crystal	symmetry	functional	result
Cs4GeTe4	P-43n, No. 218	HSE06	computed E_gap 2.36 eV
GaSiAsSe	R3m, No. 160	r2SCAN+rVV10	formation enthalpy -0.38 eV atom⁻¹
Rh3Bi3O11	Pmn21, No. 31	r2SCAN	maximum local magnetic moment 0.50 μB; modulus of the electron spin polarization P(EF) 0.00 %
TaK5O4	P4/nbm, No. 125	r2SCAN	reflectance difference between polarizations at 633 nm 13 points; average interband ε2 from 800 to 2500 nm 1.1; spectrally averaged (700–1350 nm) volume-normalised absorption of a small nanosphere in water 32.5 μm² per μm³; spectrally averaged (400–700 nm) volume-normalised absorption of a small nanosphere in water 10.7 μm² per μm³